DFT results

[WC] rhombohedral VInMg2O6 (R3): calculated energy gap = 1.81 eV
[SG4] trigonal ZrPt2S3Te3 (P3m1): calculated energy gap = 0.00 eV